{"compound": "W8Nb8GaInCs6O48", "space_group": "P1", "system": "gap: HSE06, wavelength: 589, thickness: 500", "method": "r2SCAN+U", "calculated Kane energy EP of the lowest direct interband transition [eV]": 0.10}
{"compound": "AlGa3Ba12Te2O24", "space_group": "Pm", "method": "r2SCAN+rVV10", "atomic volume [Å³/atom]": 15.4}
{"compound": "CuPbO2", "space_group": "Imma", "method": "r2SCAN+U", "magnetic moment per atom [Bohr magnetons per atom]": 0.00}
{"compound": "Ir3Se6Br2", "space_group": "R-3", "method": "r2SCAN", "E_f [eV/atom]": -0.18}
{"compound": "Bi3Pd3O11", "space_group": "Pn-3", "system": "(111) surface", "method": "r2SCAN", "specific surface energy [J/m²]": 1.28}
{"compound": "Mg24HgZn7O32", "space_group": "P-42m", "method": "HSEsol", "calculated band gap in the presence of spin-orbit coupling [eV]": 2.73, "mass per unit volume [g/cc]": 4.85, "decomposition energy ΔEd (compound minus competing phases) [meV atom⁻¹]": 49}
{"compound": "Co5NiLi9Si5O20", "space_group": "Pc", "method": "r2SCAN+U", "atomic volume [Å³/atom]": 10.2}
{"compound": "Zn7GeS8H8Cl8", "space_group": "P1", "method": "r2SCAN", "G [GPa]": 6, "Young's modulus [GPa]": 16}
{"compound": "InNdBa3O6", "space_group": "R-3c", "method": "HSE06", "mass per unit volume [g/cc]": 6.29, "decomposition energy ΔEd (compound minus competing phases) [meV atom⁻¹]": 131}
{"compound": "GaIn15N16", "space_group": "P-42m", "method": "the study of doping limits (r2SCAN+rVV10, against HSE06's band edges)", "depth of the n-type pinning level below the bottom of the conduction band [eV]": -3.01, "p-type Fermi-level pinning energy above the valence-band maximum [eV]": 0.19}
{"compound": "Th3As4", "space_group": "R-3m", "method": "r2SCAN+rVV10", "mass per unit volume [g/cc]": 8.46, "decomposition energy ΔEd (compound minus competing phases) [meV atom⁻¹]": 289, "crystal binding energy relative to isolated atoms [eV/atom]": 5.75}
{"compound": "Cu12Sb3AsS16", "space_group": "Amm2", "system": "(100) surface", "method": "r2SCAN", "specific surface energy [J/m²]": 0.33}